Calculated properties

| Crystal | Space group | Theory | Energy of formation [eV/atom] |
|---|---|---|---|
| K3GaF6 | Fm-3m | r²SCAN+rVV10 | -3.1 |
| Ag6MgF12 | R-3, #148 | DFT-r2SCAN | -1.7 |
| KBaBiO4 | P4/nmm, #129 | DFT-r2SCAN | -1.8 |
| Fe5B6 | Cmmm, #65 | DFT-r2SCAN | -0.2 |